Simulation summary

* zircon-type ZrSiO4, substitutional Y impurity at the Zr site, Δμi = 0 for all elements, relative to the elemental phases: HSE (remark: a lower state may be missing; a hybrid suits this metal reservoir poorly; not checked against measurements) defect formation energy E^f for a mid-gap Fermi level 0.34 eV, most stable charge state with the Fermi level at midgap -1 e, formation energy E_f of the defect with charge +1 for a Fermi level at the top of the valence band 2.77 eV, formation energy E_f of the defect with charge -1 for a Fermi level at the top of the valence band 3.57 eV